When PtAuAl2 in Fm-3m is calculated with GGA-PBEsol (remark: without LO-TO splitting), the maximum zone-center phonon frequency (no LO-TO splitting) is 267 cm^-1.
When Mg2Sc6O in Fm-3m, No. 225 is calculated with PBEsol+U (remark: without LO-TO splitting), the maximum zone-center phonon frequency (no LO-TO splitting) is 383 cm^-1.